Computed values

* tetragonal YMnCoGe₂ [I-4m2]: MGGAC net magnetic moment μ 0.85 Bohr magnetons per atom
* Li2CdGeSe2Te2 [Aem2]: DFT-PBEsol ΔE_f -0.49 eV/atom
* rhombohedral CuGaTi₂O₆ [R3], -2.4% biaxial strain in the (10-10) plane: mBJ (remark: doubtful) effective mass of electrons 3.80 m_e
* tetragonal La₄AsSe₇ [P-4m2]: DFT (LDA) electronic density of states near the Fermi level (within about 0.4 eV) 0.181 states/eV per atom